beta-SiC, N–B defect pair (N(C)–B(C)), 3C polytype, charge +1, spin 1/2, about Cs symmetry, nucleus: N with 4 Si at 1.88 to 1.92 Å, part of the defect, 3.11 Å from the atom with the most spin by r2SCAN on HSE06 geometries (remark: in a test radical the isotropic part was over 25% off the all-electron value) => a_iso(¹⁴N) -0.50 MHz, axial part b of the ¹⁴N hyperfine interaction (A∥ = a_iso + 2b) 0.04 MHz